First-principles data

We ran DFT (r2SCAN) on the (001) facet of YOsAl (Imma) and found that its surface energy σ is 1.59 J/m^2.
We ran DFT (r2SCAN) on the (001) facet of LaMoO3 (Pnma) (remark: may be polar) and found that its surface energy σ is 1.61 J/m^2.
We ran r2SCAN+rVV10 on the (001) facet of W3Se5S5 (P1) and found that its surface energy σ is 0.14 J/m^2.
When the (10-12) facet of Ti2WB2C2 (P-6m2) is calculated with DFT (r2SCAN), the surface energy σ is 2.56 J/m^2.
When the (001) surface of Sr2CoPd2Si (C2/m) is calculated with DFT (r2SCAN), the surface energy σ is 0.55 J/m^2.
When the (0001) surface of Co6RhPt (P-6m2) is calculated with DFT (r2SCAN), the surface energy σ is 2.09 J/m^2.
We ran DFT (r2SCAN) on the (100) facet of dmitryivanovite (monocalcium aluminate) and found that its surface energy σ is 1.35 J/m^2.
When the (210) facet of NaBaGeTaO6 (F-43m) is calculated with DFT (r2SCAN), the surface energy σ is 1.18 J/m^2.
We ran DFT (r2SCAN) on the (20-21) facet of Ti2SiC MAX phase and found that its surface energy σ is 2.12 J/m^2.
When the (131) facet of Bi2MoO6 (Cmce) is calculated with DFT (r2SCAN) (remark: perhaps lowered by a distortion), the surface energy σ is 0.52 J/m^2.
When the (02-21) facet of S (sulfur) (R-3) is calculated with r2SCAN+rVV10, the surface energy σ is 0.18 J/m^2.
We ran DFT (r2SCAN) on the (010) surface of LiBe4P3 (Cmcm) and found that its surface energy σ is 0.46 J/m^2.
When the (100) facet of CrTi2N4 (Fd-3m) is calculated with DFT (r2SCAN), the surface energy σ is 1.22 J/m^2.
We ran DFT (r2SCAN) on the (101) facet of LiMnP (Pnma) and found that its surface energy σ is 0.78 J/m^2.
When the (110) facet of CaCeEuYBi2Au2O12 (P1) is calculated with DFT (PBEsol), the surface energy σ is 0.59 J/m^2.
When the (103) facet of ScZr2NbFe8 (P-4m2) is calculated with r2SCAN+rVV10, the surface energy σ is 2.67 J/m^2.
We ran DFT (r2SCAN) on the (100) facet of Y5Ni2 (C2/c) (without spin polarization) and found that its surface energy σ is 1.12 J/m^2.
When the (100) facet of NaLaTc2O6 (Pmc21) is calculated with DFT (r2SCAN), the surface energy σ is 1.40 J/m^2.
When the (010) surface of AgCuFeAlTe4 (Pmm2) is calculated with r2SCAN+rVV10, the surface energy σ is 0.52 J/m^2.
We ran r2SCAN+rVV10 on the (110) facet of V4Pd (I4/m) and found that its surface energy σ is 2.73 J/m^2.
We ran r2SCAN+rVV10 on the (001) surface of CoF2 (Pbcn) and found that its surface energy σ is 0.82 J/m^2.
When the (01-18) facet of NbV2C2 (R-3m) is calculated with DFT (r2SCAN), the surface energy σ is 2.28 J/m^2.
When the (10-17) facet of Cs3BaSrAu4Bi (R3m) is calculated with r2SCAN+rVV10, the surface energy σ is 0.46 J/m^2.
We ran DFT (r2SCAN) on the (331) facet of D03 Ta3W and found that its surface energy σ is 3.02 J/m^2.